PBE predicts that B4P3N (Pm-3m) (remark: doubtful: the cell and its end members may not have kept one structure) has an energy relative to the composition-weighted average of BP and BN in their Fm-3m forms of 284.0 meV/atom.

GFN1-xTB (tight binding) predicts that B4PN3 (#221) (remark: doubtful: the cell and its end members may not have kept one structure) has an energy relative to the composition-weighted average of BP and BN in their Fm-3m forms of 394.1 meV/atom.